Calculated properties

LiTiCu4 [F-43m] (on the lattice of LiZrCu4) was studied in r2SCAN, where its density of states N(E) averaged over approximately EF ± 0.2 eV equals 0.739 states/eV per atom. Within HISS, ScRhNiZn [F-43m] is found to have a density of states N(E) averaged over approximately EF ± 0.2 eV of 0.378 states/eV per atom and an average Fermi velocity of 4.076 10⁵ m/s. V3N [P6322] (at the lattice parameters of W3N) was studied in LDA, where its density of states N(E) averaged over approximately EF ± 0.2 eV equals 1.034 states/eV per atom. Au4SrAs2 [R-3m] was studied in r2SCAN, where its density of states N(E) averaged over approximately EF ± 0.2 eV equals 0.176 states/eV per atom. Ti3MoN2 [Imm2] was studied in WC (remark: doubtful: the average over energy may be far from the value at the Fermi level itself, and can even change the other way), where its density of states N(E) averaged over approximately EF ± 0.2 eV equals 0.713 states/eV per atom. Within LAK, CrB-type VB [Cmcm] (-1.6% uniaxial strain along [010]) is found to have a density of states N(E) averaged over approximately EF ± 0.2 eV of 0.283 states/eV per atom, an average Fermi velocity of 4.035 10⁵ m/s, an elastic strain energy of 5.145 meV atom⁻¹ and a σ_uniaxial (tensile > 0) of -10.92 GPa. Within BLYP, LuCo2Ge2 [I4/mmm] is found to have a density of states N(E) averaged over approximately EF ± 0.2 eV of 0.770 states/eV per atom. LaNi3Cu2 [P6/mmm] ((0001) in-plane biaxial strain of -1.2%) was studied in LDA, where its density of states N(E) averaged over approximately EF ± 0.2 eV equals 0.564 states/eV per atom. CdGeN2 [R-3m] was studied in AM05, where its density of states N(E) averaged over approximately EF ± 0.2 eV equals 0.168 states/eV per atom and its average Fermi velocity equals 2.637 10⁵ m/s. Within PBEsol, Pt3Ag [P4/mmm] is found to have a density of states N(E) averaged over approximately EF ± 0.2 eV of 1.438 states/eV per atom, an average Fermi velocity of 3.072 10⁵ m/s, an orientationally averaged unscreened plasma frequency of 6.358 eV, a Drude ħω_p (ab-plane component) of 6.969 eV, a bare c-axis plasma frequency ωp,c of 4.912 eV and a product of resistivity and electron mean free path, averaged over directions of 5.942 10⁻¹⁶ Ω m². Within optB88-vdW, V3Mo3Ni2 [R32] is found to have a density of states N(E) averaged over approximately EF ± 0.2 eV of 1.489 states/eV per atom, a spin polarisation near the Fermi level of 3.46 % and a highest spin moment of any atom of 0.181 μ_B. Within HSE06, NbMo2 [Cmcm] is found to have a density of states N(E) averaged over approximately EF ± 0.2 eV of 0.386 states/eV per atom. MnFePt2 [I-4m2] was studied in AM05, where its density of states N(E) averaged over approximately EF ± 0.2 eV equals 0.787 states/eV per atom, its average Fermi velocity equals 2.933 10⁵ m/s, its spin polarisation near the Fermi level equals 56.73 % and its highest spin moment of any atom equals 3.281 μ_B. ZrTa3C4 [I4/mmm] was studied in LDA, where its density of states N(E) averaged over approximately EF ± 0.2 eV equals 0.302 states/eV per atom. Fe6ZnGe [P4/mmm] was studied in PBEsol, where its density of states N(E) averaged over approximately EF ± 0.2 eV equals 0.561 states/eV per atom, its spin polarisation near the Fermi level equals -0.95 % and its highest spin moment of any atom equals 2.435 μ_B. Ag2CuAsTe4 [I-4] (+2% biaxial strain in the (110) plane) was studied in PBEsol, where its density of states N(E) averaged over approximately EF ± 0.2 eV equals 0.387 states/eV per atom, its elastic strain energy equals 5.068 meV atom⁻¹ and its ⟨σ∥⟩ (tension positive) equals 1.382 GPa.